{"formula": "TaIr", "sg": "Pmma, orthorhombic", "xc": "DFT-r2SCAN", "imaginary part of the interband dielectric function at 3 eV": 22, "imaginary part of the interband dielectric function at 5 eV": 15}
{"formula": "Zr5Bi2", "sg": "C2/c, monoclinic", "xc": "DFT-r2SCAN", "imaginary part of the interband dielectric function at 0.5 eV": 70, "imaginary part of the interband dielectric function at 0.75 eV": 46, "imaginary part of the interband dielectric function at 1 eV": 36, "imaginary part of the interband dielectric function at 1.25 eV": 29, "imaginary part of the interband dielectric function at 1.5 eV": 26, "imaginary part of the interband dielectric function at 2 eV": 22}
{"formula": "BaNi3", "sg": "P63/mmc", "xc": "DFT-r2SCAN", "imaginary part of the interband dielectric function at 3 eV": 11, "imaginary part of the interband dielectric function at 5 eV": 3.5}
{"formula": "Mg5Ag2In", "sg": "I4/mcm, tetragonal", "xc": "DFT-r2SCAN", "imaginary part of the interband dielectric function at 3 eV": 4.2, "imaginary part of the interband dielectric function at 5 eV": 0.98}